Calculated properties

Crystal  Space group  System  Method  Mean of the two principal surface stresses (tension positive) [N/m]
C₄H₃KN₂O₄(001) slab  C2/c  terminated by H over CO  r2SCAN+rVV10  0.1
Ca₂Pd₂Ag(011) slab  Immm  terminated by Ca over Pd  DFT (r2SCAN)  0.8
NbRuP(001) slab  Pnma  terminated by Nb over P  DFT (r2SCAN)  2.6
TaAs₂(001) slab  C2/m  terminated by As over Ta  DFT (r2SCAN)  -0.2
Ti₂In₅(100) slab  P4/mbm  terminated by a half-occupied layer of In over In and Ti  DFT (r2SCAN)  1.2
MnFeGe(101̄0) slab  P3̄m1  terminated by FeGe over 2 Mn  DFT (r2SCAN)  2.6
IrTe₂(100) slab  C2/m  terminated by Te over Ir  DFT (r2SCAN)  1.3
Ba(PF₆)F(011̄) slab  P1̄  terminated by F over F, F and P  DFT (r2SCAN)  0.4
Sc₃ZrSb₄(201) slab  Cmmm  terminated by Sc₃ZrSb₄ over Sc₃ZrSb₄  r2SCAN+rVV10  1.6
Pt2Si3  P63/mmc  (0001) surface, ending in half a plane of Si over Pt  DFT (r2SCAN)  -0.8
LaRhSi(100) slab  P2₁3  terminated by Rh over La  DFT (r2SCAN)  0.9
CsEuS2  R-3m  (10-11) surface, ending in half a plane of Cs over S  r2SCAN+rVV10  0.4
Ba2YGaTe5  Cmc21  (100) surface, ending in half a plane of Ba2YGaTe5 over Ba2YGaTe5  r2SCAN+rVV10  0.2
Ba₆Y₂W₃O₁₈(0001) slab  R3̄m  terminated by Ba over 3 O  DFT (r2SCAN)  0.1
CaLaRh₂N₂(001) slab  P4̄m2  terminated by a half-occupied layer of Ca over RhN  DFT (r2SCAN)  0.0
Mn₂Au₅(100) slab  C2/m  terminated by Au over Au and Mn  DFT (r2SCAN)  0.5